Calculated properties

Q: What does r2SCAN on r2SCAN+rVV10 geometries give for intact adsorbed H2S on Ru(0001)-(2×2) with 0.25 ML of O in hcp sites (adsorption density 0.99 nm⁻²)?
A: The work function with the adsorbate is 4.66 eV.

Task: estimate the r2SCAN on r2SCAN+rVV10 geometries result for intact adsorbed RuO4 on Mo(110), with half a layer of O in threefold hollows (2×1) (coverage 0.89 per nm²) (remark: partly dissociated, with a bond stretched by over 18%; at best metastable, as a reacted form is lower; a bond of the surface opens).
Answer: work function with the adsorbate 5.31 eV